Simulation summary

Q: What does r²SCAN give for corundum-type Mg4Nb2O9?
A: The percent change in lattice parameter a per 1% change in volume is 0.31 and the axial strain εc (%) at a volume strain of 1% is 0.38.

Q: What does r²SCAN give for Pb3O4 (space group Pbam)?
A: The percent change in lattice parameter a per 1% change in volume is 0.62, the Δb/b (%) per 1% ΔV/V is 0.24 and the axial strain εc (%) at a volume strain of 1% is 0.14.

Task: estimate the r²SCAN result for hexagonal HfB2.
Answer: percent change in lattice parameter a per 1% change in volume 0.30 and axial strain εc (%) at a volume strain of 1% 0.39

Q: What does r2SCAN+U give for Mn(AsF6)2 (space group I-42d)?
A: The percent change in lattice parameter a per 1% change in volume is 0.35 and the axial strain εc (%) at a volume strain of 1% is 0.29.

Task: estimate the r²SCAN result for M'-type LuTaO4.
Answer: percent change in lattice parameter a per 1% change in volume 0.12, Δb/b (%) per 1% ΔV/V 0.77 and axial strain εc (%) at a volume strain of 1% 0.09

Task: estimate the r2SCAN+rVV10 result for MgIn2Se4 (space group R-3m).
Answer: percent change in lattice parameter a per 1% change in volume 0.24 and axial strain εc (%) at a volume strain of 1% 0.53

Task: estimate the r²SCAN result for Sr2Cu3O5 (space group Immm).
Answer: percent change in lattice parameter a per 1% change in volume 0.54, Δb/b (%) per 1% ΔV/V 0.16 and axial strain εc (%) at a volume strain of 1% 0.30

Q: What does r²SCAN give for NdNiAl (space group P-62m)?
A: The percent change in lattice parameter a per 1% change in volume is 0.41 and the axial strain εc (%) at a volume strain of 1% is 0.17.

Q: What does r²SCAN give for Zr5Sn3Si (space group P63/mcm)?
A: The percent change in lattice parameter a per 1% change in volume is 0.31 and the axial strain εc (%) at a volume strain of 1% is 0.37.

Task: estimate the r2SCAN+rVV10 result for Y3C (space group Immm).
Answer: percent change in lattice parameter a per 1% change in volume 0.31, Δb/b (%) per 1% ΔV/V 0.25 and axial strain εc (%) at a volume strain of 1% 0.44

Q: What does r²SCAN give for Ba5Ru2O10 (space group P63/mmc)?
A: The percent change in lattice parameter a per 1% change in volume is 0.45 and the axial strain εc (%) at a volume strain of 1% is 0.10.

Q: What does r²SCAN give for klockmannite CuSe (space group P63/mmc)?
A: The percent change in lattice parameter a per 1% change in volume is 0.29 and the axial strain εc (%) at a volume strain of 1% is 0.41.